First-principles data

[r²SCAN] ordered Al₀.₅In₀.₂₅Ga₀.₂₅Te₀.₇₅Se₀.₂₅ (Immm): near-Fermi-level density of states (DOS, window half-width ≈ 0.2 eV) = 0.379 states/eV per atom
[GGA-PBEsol] RuNiSi₄ (P4/mmm), (101) surface plane, 9.5-Å-thick slab: surface energy σ = 1.4 J/m²